DFT results

formula	system	functional	remark	d(Pd–H) [Å]	shortest Pd-Pd bond distance [Å]	longest Pd-Pd bond distance [Å]
bare Pd(111)	surface Pd atom (bonded to H and 9 Pd; level with the adsorbate-free surface's top heavy atom; one of 6 alike) beside reacted GeH4 (split into GeH (on Pd) and 3 × H (on Pd)), coverage 0.95 per nm²	r2SCAN+rVV10	other products may be lower	1.79	2.69	2.81